First-principles data

Ti2Cr2CN3 (space group Cmm2), +1% uniaxial deformation along [001]
functional: DFT-PBEsol
theoretical band gap: 0.00 eV

YFe4Cu3O12 (space group Im-3), moments aligned ↑↑↓↓
functional: DFT-PBEsol
mean distance to the nearest neighbour: 1.918 Å

tristrontium dibismuthide (space group R-3)
functional: DFT-r2SCAN
volume: 40.5 Å³ per atom

Mg2ScAs2 (space group P-3m1), -1% (10-10) biaxial strain
functional: SG4
density of states within about 0.2 eV of the Fermi level: 0.435 states/eV per atom

Sr2ZrIrO6 (space group C2/m), at 6 GPa
functional: AM05
magnetic moment: 0.07 μB per atom

Ag12Al5Ga (space group P-62m)
functional: DFT-PBEsol
volume: 16.1 Å³ per atom

HfSnPt2S8 (space group C2/m), C2/m order with 67% unlike pairs
functional: DFT-PBEsol
volume: 21.0 Å³ per atom

Nb3VO8 (space group Pmmm), -2.4% uniaxial deformation along [100]
functional: DFT-PBEsol
remark: doubtful
energy relative to the unstrained cell: 4.389 meV/atom
uniaxial stress, positive in tension: -5.504 GPa